DFT results

crystal, symmetry, functional, result, measured
CaV2O6, C2/m, DFT (r2SCAN), ion-clamped dielectric constant 3.93, -
CaMgZr2N4, R-3m, DFT (r2SCAN), ion-clamped dielectric constant 8.11; minimum optical phonon frequency at q = 0 84 cm^-1; max. Gamma-point phonon frequency (incl. LO/TO splitting) 649 cm^-1; frequency of the softest polar mode 149 cm^-1; birefringence Δn at zero frequency 3.46, -
LiCaN, P4/nmm, DFT (r2SCAN), ion-clamped dielectric constant 5.71; minimum optical phonon frequency at q = 0 187 cm^-1; max. Gamma-point phonon frequency (incl. LO/TO splitting) 596 cm^-1; frequency of the softest polar mode 209 cm^-1; birefringence Δn at zero frequency 0.44, -
Cs2SrBr4, I-42d, DFT (r2SCAN), ion-clamped dielectric constant 2.98, -
BaSrNCl, R3m, DFT (r2SCAN), ion-clamped dielectric constant 4.63, -
Ag3In(CN)6, P-31m, DFT (r2SCAN), ion-clamped dielectric constant 3.06; minimum optical phonon frequency at q = 0 40 cm^-1; max. Gamma-point phonon frequency (incl. LO/TO splitting) 2256 cm^-1, -
Ca6ZrO8, Fm-3m, DFT (r2SCAN), ion-clamped dielectric constant 3.42; minimum optical phonon frequency at q = 0 120 cm^-1; max. Gamma-point phonon frequency (incl. LO/TO splitting) 608 cm^-1, -
Ca13Mg8Te7O42, Cm, DFT (r2SCAN), ion-clamped dielectric constant 3.43; minimum optical phonon frequency at q = 0 20 cm^-1; max. Gamma-point phonon frequency (incl. LO/TO splitting) 795 cm^-1; average polar-mode frequency ⟨ω⟩ 62 cm^-1, -
Cd2P2Se6, R-3, DFT (r2SCAN), ion-clamped dielectric constant 7.08, -
BeCN2, Pc, DFT (r2SCAN), ion-clamped dielectric constant 4.26; minimum optical phonon frequency at q = 0 200 cm^-1; max. Gamma-point phonon frequency (incl. LO/TO splitting) 1687 cm^-1; average polar-mode frequency ⟨ω⟩ 820 cm^-1, -
LaSBr, Pmn21, DFT (PBE), ion-clamped dielectric constant 5.22; minimum optical phonon frequency at q = 0 40 cm^-1; max. Gamma-point phonon frequency (incl. LO/TO splitting) 294 cm^-1; average polar-mode frequency ⟨ω⟩ 89 cm^-1, -
CuCl, Fm-3m, DFT (r2SCAN), ion-clamped dielectric constant 5.88; minimum optical phonon frequency at q = 0 43 cm^-1; max. Gamma-point phonon frequency (incl. LO/TO splitting) 153 cm^-1; average polar-mode frequency ⟨ω⟩ 43 cm^-1, CuCl (F-43m): electronic permittivity 3.74
RbTlWO4, C2/c, DFT (r2SCAN), ion-clamped dielectric constant 3.19; minimum optical phonon frequency at q = 0 11 cm^-1; max. Gamma-point phonon frequency (incl. LO/TO splitting) 934 cm^-1, -
PbTeF6, Fdd2, DFT (r2SCAN), ion-clamped dielectric constant 2.86; minimum optical phonon frequency at q = 0 23 cm^-1; max. Gamma-point phonon frequency (incl. LO/TO splitting) 637 cm^-1; average polar-mode frequency ⟨ω⟩ 47 cm^-1, -
GeSi2C3, Cmc21, DFT (r2SCAN), ion-clamped dielectric constant 6.96; minimum optical phonon frequency at q = 0 202 cm^-1; max. Gamma-point phonon frequency (incl. LO/TO splitting) 940 cm^-1; inverse effective dielectric constant (1/ε∞ − 1/ε_0) 0.0460, -
K3SbS4, I-43m, DFT (r2SCAN), ion-clamped dielectric constant 3.68; minimum optical phonon frequency at q = 0 62 cm^-1; max. Gamma-point phonon frequency (incl. LO/TO splitting) 379 cm^-1; average polar-mode frequency ⟨ω⟩ 79 cm^-1, -